Computed values

| Compound | Case | Functional | Remark | Quadrupole coupling C_Q of ¹⁷O [MHz] | Field-gradient asymmetry η |
|---|---|---|---|---|---|
| reduced-density amorphous InGaZnO₄ (ρ = 4.75 g cm⁻³) | O atom (of a hydroxyl; neighbours Zn at 1.99 Å (which has 4 O), In at 2.12 Å (4 O), In at 2.54 Å (5 O); H at 0.968 Å; 0.97 Å from the defect) at an O vacancy holding two H (charge +2; as one H on metal and a hydroxyl; the missing O was bonded to 1 In and 3 Zn; nearest metals Zn at 1.9 Å, In at 1.9 Å, Zn at 2.0 Å, Zn at 3.1 Å and Zn at 3.2 Å) | HSE06 on r²SCAN geometries | such values missed their lab check; a learned potential made the glass | -6.51 | 0.65 |